1. Au6Si (P4/mmm), neutral Au monovacancy (site 2 of 3), Si-rich case, periodic cell with 28 atoms: AM05 (remark: doubtful: it includes the strain energy of another functional's geometry) formation energy 1.08 eV
2. Ga3Al5As8 (Cm), neutral Ga interstitial, 64-atom cell, from the pure elements: DFT-LDA (remark: doubtful: it includes the strain energy of another functional's geometry) formation energy 2.22 eV
3. CaLa2Si2 (P4/mbm), neutral B interstitial, 30-atom cell, from the pure elements: DFT (PBEsol) formation energy 1.04 eV
4. Pd12Ag3Cu (P4/mmm), neutral Pd vacancy (site 2 of 5), 32-atom cell, from the pure elements: DFT (r2SCAN) formation energy 1.16 eV
5. Nb2AuC (R-3m), neutral Au monovacancy, vs. pure elements, 28 atoms/cell: r2SCAN+SOC (remark: doubtful: it includes the strain energy of another functional's geometry) formation energy 2.05 eV
6. V2WTa2C5 (R3m), neutral C monovacancy (site 3 of 5), vs. pure elements, 40 atoms/cell: DFT (PBEsol) (remark: doubtful: the cells may differ in a second way, such as a distortion that only some of them made, so their differences needn't come from the stated change) formation energy 0.15 eV
7. Rh2AgZn3 (P4/mmm), neutral Ag-on-Zn antisite (next to 4 Ag, 4 Rh and 6 Zn), 24-atom cell, from the pure elements: MACE-MPA-0 (machine-learned potential) formation energy 1.16 eV
8. Ta8Zn (I4/mmm), neutral Ta vacancy (next to 12 Ta and 2 Zn), 27-atom cell, Zn-rich: hybrid DFT (HSE06) (remark: doubtful: it includes the strain energy of another functional's geometry) formation energy 3.36 eV
9. AgAu3Sn (C2/c), neutral Au antisite on the Sn site, vs. pure elements, 30 atoms/cell: DFT (r2SCAN) (remark: doubtful: this method may have relaxed the cell to another structure than the given one) formation energy 0.09 eV
10. Pt2Ni12Si7 (P-6), neutral Pt monovacancy (site 2 of 2), vs. pure elements, 42 atoms/cell: DFT (PBEsol) formation energy 1.27 eV
11. WGa4 (Im-3m), neutral interstitial Ga, W-rich case, periodic cell with 25 atoms: PET-OMat-S (machine-learned potential) formation energy 0.44 eV
12. CaZnSi (P63/mmc), neutral Zn vacancy, 54-atom cell, from the pure elements: DFT-LDA (remark: doubtful: it includes the strain energy of another functional's geometry) formation energy 1.53 eV
13. Hf2Ta2Se7Te (Pm), neutral interstitial Ta, vs. pure elements, 24 atoms/cell: HSE06+D3(BJ) (remark: doubtful: it includes the strain energy of another functional's geometry) formation energy -0.46 eV
14. CoNi3 (P-6m2), neutral Ni monovacancy (next to 12 Ni), Ni-rich case, periodic cell with 36 atoms: MACE-MPA-0 (machine-learned potential) formation energy 1.53 eV
15. ScV2Ga4 (I4/mmm), neutral Ga monovacancy, vs. pure elements, 28 atoms/cell: DFT (PBEsol) formation energy 2.53 eV
16. ZrRuCo2B (P4/mmm), neutral Ru antisite on the Co site, vs. pure elements, 30 atoms/cell: DFT (r2SCAN) formation energy -0.43 eV
17. Cd6S2SeTe3 (P3m1), neutral Te antisite on the Cd site (site 2 of 6), vs. pure elements, 36 atoms/cell: DFT-LDA (remark: doubtful: it includes the strain energy of another functional's geometry) formation energy 2.31 eV
18. Pb4Sn3S7 (Imm2), neutral Sn-on-S antisite (site 3 of 7), 28-atom cell, from the pure elements: r2SCAN+rVV10 formation energy 2.74 eV
19. Ba2Pt3Ga (Pmm2), neutral Ba monovacancy (next to 4 Ga and 8 Pt), vs. pure elements, 24 atoms/cell: DFT (PBEsol) formation energy 3.75 eV
20. Ba3Zn4Ga2 (C2/m), neutral Zn monovacancy (next to 2 Ga and 1 Zn), vs. pure elements, 27 atoms/cell: r2SCAN+SOC (remark: doubtful: it includes the strain energy of another functional's geometry) formation energy 0.76 eV
21. LaPd6Cu6 (C2/m), neutral Pd monovacancy (site 3 of 3), vs. pure elements, 26 atoms/cell: DFT (PBEsol) formation energy 1.79 eV
22. NbW7 (R-3m), neutral Nb-on-W antisite (site 2 of 3), 32-atom cell, Nb-rich: hybrid DFT (HSE06) (remark: doubtful: it includes the strain energy of another functional's geometry) formation energy -0.28 eV
23. MgFe3C (Pm-3m), neutral Mg monovacancy, vs. pure elements, 35 atoms/cell: DFT (PBEsol) formation energy 2.71 eV
24. Ni2InSn (Pmm2), neutral Ni antisite on the Sn site (site 2 of 3), vs. pure elements, 24 atoms/cell: SevenNet-0 (machine-learned potential) formation energy 2.25 eV